First-principles data

r²SCAN run on Hf4TiC5 [Immm], -0.8% biaxial strain in the (100) plane finished: V/N = 11.9 Å^3/atom
GFN1-xTB (tight binding) run on cubic ordered Cd0.5Zn0.5Ga2O4 [#216] finished: polycrystalline longitudinal sound velocity = 4.667 km s⁻¹, v_t (polycrystal) = 2.277 km s⁻¹, Debye temperature (elastic) = 333.8 K
HSEsol run on cubic Ir3 N1 Zn1 [#221] finished: calculated VBM–CBM gap = 0.00 eV
GGA-PBE run on rhombohedral B2 Cd1 O6 Zr1 [#148], (0001) plane strained biaxially by +2% finished: V/N = 11.4 Å^3/atom
r2SCAN+rVV10 run on hexagonal O2 Si1 [#181], under biaxial strain of -2.4% in the (0001) plane, other dimensions fixed (remark: doubtful) finished: hole effective mass (harmonic mean over directions) = 2.233 m_0
GGA-PBE run on Pt4GeSi3 [Pm] finished: enthalpy of formation = -0.61 eV per atom
r²SCAN run on monoclinic Co1 Li4 O3 [#9] finished: net spin moment = 0.38 μB per atom
GGA-PBEsol run on Hf2W2CN3 [P-6m2] finished: DOS within ~0.2 eV of E_F = 0.447 states/eV per atom